transition-state theory on RPBE//r2SCAN+rVV10 run on α-cristobalite SiO2(101) with 4.9 single silanols per nm², etch step (*O)3SiCl + H2O(g) → (*O)3Si(OH) + HCl(g) (H2O replacing Cl), 1.63 nm² cell (remark: r2SCAN+rVV10 missed its lab check on barriers; a higher saddle may lie on the way) finished: log10 of the rate of crossing the barrier in s⁻¹ (from the gas at 1 Torr, per free site, 25 °C) = -13.7, log10 of the rate of crossing the barrier in s⁻¹ (from the gas at 1 Torr, per free site, 250 °C) = -7.2, log10 of the rate of crossing the barrier in s⁻¹ (from the gas at 1 Torr, per free site, 600 °C) = -3.6, log10 of the rate constant of crossing the barrier in s⁻¹ (from the adsorbed state, 25 °C) = -8.6, log10 of the rate constant of crossing the barrier in s⁻¹ (from the adsorbed state, 250 °C) = 0.3, log10 of the rate constant of crossing the barrier in s⁻¹ (from the adsorbed state, 600 °C) = 4.9
transition-state theory on rev-vdW-DF2//r2SCAN+rVV10 run on clean (001) surface of silicon with 2×1 periodicity, reaction GeH3CH3(g) → GeH2CH3* + H* (dissociative adsorption) at the two atoms of one dimer (bare Si and bare Si), surface supercell of 2.36 nm² (remark: r2SCAN+rVV10 missed its lab check on barriers) finished: log10 of the rate of crossing the barrier in s⁻¹ (from the gas at 1 Torr, per free site, 400 °C) = 3.1, log10 of the rate of crossing the barrier in s⁻¹ (from the gas at 1 Torr, per free site, 600 °C) = 2.8, log10 of the rate of crossing the barrier in s⁻¹ (from the gas at 1 Torr, per free site, 800 °C) = 2.7, log10 of the rate of crossing the barrier in s⁻¹ (from the gas at 1 Torr, per free site, 1000 °C) = 2.7, log10 of the rate constant of crossing the barrier in s⁻¹ (from the adsorbed state, 400 °C) = 9.8, log10 of the rate constant of crossing the barrier in s⁻¹ (from the adsorbed state, 600 °C) = 10.4
transition-state theory on HSE06-D3(BJ)//r2SCAN+rVV10 run on H-covered Ge(110) with one adatom bound to each topmost Ge, etch step (*Ge)(*GeH)2GeF + HCl(g) → (*Ge)(*GeH)GeClF + *GeH2 (HCl breaking the Ge-Ge chain bond), in-plane cell area of 1.36 nm² (remark: r2SCAN+rVV10 missed its lab check on barriers) finished: log10 of the rate of crossing the barrier in s⁻¹ (from the gas at 1 Torr, per free site, 25 °C) = -25.3, log10 of the rate of crossing the barrier in s⁻¹ (from the gas at 1 Torr, per free site, 250 °C) = -13.0, log10 of the rate of crossing the barrier in s⁻¹ (from the gas at 1 Torr, per free site, 600 °C) = -6.4, log10 of the rate constant of crossing the barrier in s⁻¹ (from the adsorbed state, 25 °C) = -21.1, log10 of the rate constant of crossing the barrier in s⁻¹ (from the adsorbed state, 250 °C) = -6.7, log10 of the rate constant of crossing the barrier in s⁻¹ (from the adsorbed state, 600 °C) = 1.0
transition-state theory on r2SCAN+rVV10 run on otherwise H-terminated Si(001)-(2×1), reaction SiH3Cl(g) → SiH3* + Cl* (dissociative adsorption) at the two atoms of one dimer (bare Ge and bare Ge), surface supercell of 2.36 nm² (remark: this method missed its lab check on barriers) finished: log10 of the rate of crossing the barrier in s⁻¹ (from the gas at 1 Torr, per free site, 400 °C) = 1.8, log10 of the rate of crossing the barrier in s⁻¹ (from the gas at 1 Torr, per free site, 600 °C) = 1.9, log10 of the rate of crossing the barrier in s⁻¹ (from the gas at 1 Torr, per free site, 800 °C) = 2.0, log10 of the rate of crossing the barrier in s⁻¹ (from the gas at 1 Torr, per free site, 1000 °C) = 2.1, log10 of the rate constant of crossing the barrier in s⁻¹ (from the adsorbed state, 400 °C) = 9.2, log10 of the rate constant of crossing the barrier in s⁻¹ (from the adsorbed state, 600 °C) = 9.8